DFT results

We ran PBE+U on Pd(100)|MgO|NiO|MgO at +1.5% strain and found that its work function is 3.38 eV, its ordering energy E$_{ord}$ is 92.8 meV and its work per unit area to separate the interface into two free surfaces is 0.733 J/m2.